First-principles data

Within r2SCAN, the Ba_{Hf}-Nb_{Hf} complex in monoclinic hafnium(IV) oxide (ground-state structure at each charge state q) (remark: not checked against measurements) is found to have a defect relaxation volume in charge state -1 at EF = E_VBM of 16.6 Å^3, a V_rel (q = -1, EF = CBM) of 15.8 Å^3, a biaxial strain coefficient of the formation energy ((001) plane, tensile strain positive) in charge state -1, Fermi energy at the valence-band maximum of -357 meV/% and a first derivative of the defect formation energy with respect to tensile strain, [100] uniaxial stress, q = -1, Fermi level pinned at the top of the valence band of -150 meV/%.